Calculated properties

aqueous F⁻-induced Si–Si bond cleavage in SiH₃–SiH₃, a cluster model for silicon, associative path, 1 extra explicit water, 1 M etchant / DLPNO-CCSD(T)/CBS//B3LYP-D4 plus ωB97M-V/SMD solvation (remark: this method missed its lab check; with so few waters the separated reactants lie too high, so the etchant seems too reactive) / G(reactant complex) − G(separated reactants) at 25 °C: 25.2 kJ/mol / ΔG for forming the first intermediate, an adduct, from the separate reactants at 25 °C: 19.4 kJ/mol / free energy of intermediate 2, with the bond cleaved and a new group on the centre, relative to the isolated reactants at 25 °C: 42.6 kJ/mol / Gibbs free energy change ΔG from the free reactants to the 3rd intermediate (bond broken, central atom bearing a new group) at 25 °C: 42.9 kJ/mol / relative Gibbs energy of TS4 (hydrogen transfer, 25 °C, separated reactants taken as zero): 49.7 kJ/mol / Gibbs free energy of the product complex relative to the separated reactants at 25 °C: -64.9 kJ/mol
gaseous LaCl3(py), name: trichloro(pyridine)lanthanum / ωB97M-V//ωB97X-D3(BJ) / ΔE for cation relaxation from the neutral equilibrium structure: -1.15 eV / change in anion energy upon geometry optimization from the neutral structure: -0.50 eV
WN in Pm-3m, V_W–He complex / r2SCAN+rVV10 on rescaled r2SCAN geometries (remark: not checked against measurements) / log₁₀(N_vac/N_host) for a trapped He fraction of 0.5 at T = 100 °C: -4.3 / log₁₀(N_vac/N_host) for a trapped He fraction of 0.5 at T = 400 °C: -2.8 / log₁₀(N_vac/N_host) for a trapped He fraction of 0.5 at T = 800 °C: -2.2
amorphous Ga-Zn-O with Ga:Zn = 1:5, O atom (bonded to 4 Zn; 2.80 Å from the defect) at interstitial H (charge +1; as a hydroxyl; nearest metals Zn at 2.4 Å, Zn at 2.4 Å, Zn at 2.5 Å, Zn at 2.6 Å and Zn at 2.8 Å) / r2SCAN (remark: not checked against measurements; a learned potential made the glass; includes a lasting rearrangement of the glass; without the cell's charged background, about 0.2 eV higher per unit of positive charge; with the core hole its sign may differ) / initial-state O 1s core-level binding energy shift relative to the O average in the defect-free film: 0.00 eV / initial-state ΔBE(O 1s) vs. the same atom without the defect: -0.19 eV
α-cristobalite SiO₂(101) surface with 4.9 single silanol groups per nm², surface O atom (bonded to Si, and to La of the adsorbate; level with the adsorbate-free surface's top heavy atom) beside the adsorbed product of the step O-La(C5H5)2* + O3 → O-La(C5H5)(C5H5O3)* (earlier: LaCp3 binds at O-H and loses Cp as CpH), surface concentration Γ = 0.61 nm⁻² / PBEsol ΔSCF on r2SCAN+rVV10 geometries (remark: its lab check passed, but had no case like this; the product may have lower forms) / BE(O 1s) relative to E_vac of the surface prior to adsorption (single-line experimental calibration): 535.79 eV / O 1s relative binding energy (substrate line set to zero): -2.15 eV
Ti₂N in P4₂/mnm, Br at an interstitial site (Brᵢ), lowest-energy site, Br coordinated by 8 Ti and 4 N / r2SCAN / lowest of the three local vibrational mode energies of Br (host atoms fixed): 18 meV / Br vibrational energy ħω (middle of three modes, frozen host lattice): 36 meV / highest of the three localised-mode energies of bromine (frozen host): 36 meV
6-atom Ni cluster on β-Si₃N₄(10-10) with 4.5 NH₂ and 4.5 NH per nm², best structure from the search, no reaction with the substrate / HSE06+D3(BJ)//r2SCAN+rVV10 (remark: the same calculation in r2SCAN+rVV10 missed its lab check; an atom lies within the surface; rests on an intact structure that is metastable against reacting with the surface; the program warned about an electronic state) / dissociation energy into adsorbed 4-atom and 2-atom clusters: 1.31 eV
gas-phase abstraction Sc(Me-amd)3 + H → Sc(CH3NC(CH3)NCH2)(Me-amd)2 + H2, Me-amd: N,N'-dimethylacetamidinate / ωB97X-D3(BJ) / entropy change from separated reactants to the transition state on the doublet potential energy surface at 298 K and 1 bar: -93.7 J/(mol K) / change in zero-point energy on going from the free reactants to the doublet transition state: -5.1 kJ/mol
cubic Y2O3 in Ia-3, Hf on Y's site next to Hf on Y's site, charge -1, spin 1/2, on the Y site with 6 O at a mean 2.28 Å and the Y site with 6 O at a mean 2.28 Å, about C1 symmetry, nucleus: Hf with 6 O at 2.01 to 2.20 Å, part of the defect, 3.45 Å from the atom with the most spin / r2SCAN on HSE06 geometries / local spin population from Voronoi analysis: 0.002 electrons
aqueous conversion of [TaO(C9H6NO)(OH)3]⁻ (distorted octahedral, singlet, ligand bound by 1 phenolic O and 1 ring N) to [Ta(C9H6NO)(OH)5]⁻ (octahedral, singlet, ligand bound by 1 phenolic O), balanced by liquid water; ligand, in any protonation state: 8-hydroxyquinolinate / ωB97M-V/SMD//B3LYP-D4 with no outer waters (remark: not checked against measurements) / ΔG⦵ at 25 °C: 34.1 kJ/mol
cleavage of CHNH₂* into CNH₂* and H* on Al/Cu-terminated η2-CuAl(001) (setting with b shortest and a longest) / rev-vdW-DF2 / d(C–H) at the transition state for the bond being cleaved: 1.74 Å / abs(ν_imag) at the TS, rigid slab: 722 cm^-1 / net adsorbate charge at the transition state from Bader analysis: -1.43 e / ΔE_ZPE‡ for the forward reaction: -0.20 eV
F-43m AlP host with silicon incorporated at 3.12% of the aluminum lattice positions (7.6×10²⁰ cm⁻³), regularly spaced neutral dopants, constrained to the pristine r2SCAN cell, no SO coupling / r2SCAN (remark: the same calculation in HSE06 missed its lab check) / computed band gap change of the undoped host at the same electron concentration in a jellium background: -0.011 eV / conductivity effective mass of the undoped host with an equal electron concentration in jellium: 0.421 m_e / unscreened Drude plasma energy with the dopants replaced by jellium at the same free-electron density: 1.58 eV